First-principles data

Calculations on LiAgTa2O6 (R3) with PBE+U yield an average electron effective mass of 0.88 mₑ.